Computed values

Formula, Symmetry, System, Functional, Result
In1 P1 S1 Zn1, R3m, -, r2SCAN+rVV10, formation energy -0.59 eV per atom
CeThO4, P-3m1, (01-14) surface, r2SCAN+rVV10, surface energy 1.31 J/m²
B5 C1 Mn6, Amm2, -, r2SCAN, magnetic moment 1.14 μB per atom
RbBa2La5Cu10Au2, R-3m, -, r2SCAN, calculated band gap 0.00 eV
Al6 Au2 Co5, I4/mmm, -, r2SCAN, volume 12.6 Å³ per atom
Cu1 Nb1 O3, C2/m, -, r2SCAN, electron self-trapping energy 0.23 eV; depth of the self-trapped electron's level 0.53 eV
Ba6Cm2Mo3O18, R-3, -, r2SCAN+U, density 7.01 g/cm³; energy above competing phases 18 meV/atom
Al1 C4 N1 Si4 (010), Cmc21, another termination, r2SCAN, surface energy 2.56 J/m²